| compound | space group | theory | remark | formation enthalpy [eV/atom] |
|---|---|---|---|---|
| Ag2CaS4Si | I222 | DFT-LDA | - | -0.93 |
| AsBr3Cd3 | Pm | AM05 | doubtful: it includes the strain energy of another functional's geometry | -0.60 |
| CsSnAlF6 | P1 | PET-MAD-S 1.6+D3(BJ) (machine-learned potential) | - | -3.24 |
| GeNbNi | P4/nmm | DFT (r2SCAN) | - | -0.48 |
| RuRh3 | Pmmm | DFT (r2SCAN) | - | 0.02 |
| AgC2Cu | C2/m | AM05 | doubtful: it includes the strain energy of another functional's geometry | 1.85 |
| BiIn2LaTe6 | Cm | r²SCAN+rVV10 | doubtful: it includes the strain energy of another functional's geometry | -0.65 |
| AgInSTe | Cc | hybrid DFT (HSE06) | - | -0.47 |
| As2AuBaNi | I-4m2 | r²SCAN+rVV10 | - | -0.56 |
| Hg4STe4Zn | Imm2 | optB86b-vdW | doubtful: it includes the strain energy of another functional's geometry | -0.15 |
| Zr3N2O3 | Cmcm | r²SCAN+D3(BJ)-ATM | - | -2.93 |
| Ga3InSb4 | P3m1 | vdW-DF3-opt1 | - | -0.08 |
| Mo5Ge2Si3 | P4/mmm | hybrid DFT (HSE06) | doubtful: it includes the strain energy of another functional's geometry | 0.07 |
| LuC3O6H3 | R3m | MACE-MPA-0 (machine-learned potential) | - | -1.60 |
| Pb2Se3S | Fmm2 | RPA@r²SCAN | - | -0.43 |
| Ge2IrNi | Pmc2_1 | DFT (PBEsol) | - | -0.36 |